Computed values

| Formula | Symmetry | System | Theory | Result |
|---|---|---|---|---|
| Pt2Cd3 | P-3m1 | - | PBEsol | volume per atom 19.4 Å3/atom |
| Ta2W3Ru2 | R-3m | - | PET-MAD-S 1.6 (machine-learned potential) | volume per atom 15.8 Å3/atom |
| In2GaAlP4 | Cm | -3.6% biaxial strain in the (100) plane | r2SCAN | volume per atom 21.8 Å3/atom |
| AlB2-type zirconium diboride | No. 191 | - | LDA+SOC | computed energy gap 0.00 eV |
| YZrAl6 | P-6m2 | - | r2SCAN | crystallographic density D_x 3.892 g/cm3; mean nearest-neighbor separation 2.792 Å; lattice parameter a 6.089 Å; cell parameter along the c axis 4.545 Å; mean bond length between the Zr site and its 12 nearest neighbours 3.011 Å |
| rhombohedral sodium rhodium selenide (NaRhSe2) | No. 166 | - | LDA | bulk elastic modulus 62 GPa |
| orthorhombic intermetallic Nb3Ti2Mo | No. 38 | - | r2SCAN | crystallographic density D_x 7.567 g/cm3; mean nearest-neighbor separation 2.741 Å; lattice parameter a 4.656 Å; cell parameter along the b axis 4.561 Å; cell parameter along the c axis 9.723 Å; mean bond length between the Ti site and its 8 nearest neighbours 2.838 Å |
| rhombohedral tantalum vanadium molybdenum selenide (TaV2MoSe6) | No. 146 | 5 GPa | PBEsol | volume per atom 18.0 Å3/atom |